Computed values

At the DD-r2SCAN level, Pd_Zr in monoclinic zirconium oxide (total magnetic moment 1 μB for q = -3 and 0 μB for q = -4) (remark: it has rearranged away from the named sites; a lower electronic state was found; one vibration describes it poorly; the host also self-traps holes; such values missed their lab check) shows an emission FWHM at 0 K for hole capture in charge state -4 of 0.40 eV.

According to r2SCAN meta-GGA, Pd on Mg's site in MgO (Fm-3m) (net spin 1 μB at charge +1 and 2 μB at charge 0) (remark: such values missed their lab check) has an emission FWHM at 0 K for electron capture in charge state +1 of 0.79 eV.

According to HSE06 hybrid DFT, Mg on Al's site next to interstitial H in wurtzite AlN (P63mc) (net spin 1 μB at charge -1 and 0 μB at charge -2) (remark: one charge is never the lowest (negative U); the pair isn't bound at some charges; such values missed their lab check) has an emission FWHM at 0 K for electron capture in charge state -1 of 0.80 eV and an emission FWHM at 0 K for hole capture in charge state -2 of 0.64 eV.

According to DD-r2SCAN, a H_i-O_i pair in m-hafnium dioxide (spin magnetic moments of 1 and 0 μB in charge states -2 and -3, respectively, metastable in charge state -3) (remark: one charge is never the lowest (negative U); the pair isn't bound at some charges; one vibration describes it poorly; the host also self-traps holes; such values missed their lab check) has an emission FWHM at 0 K for hole capture in charge state -3 of 0.43 eV.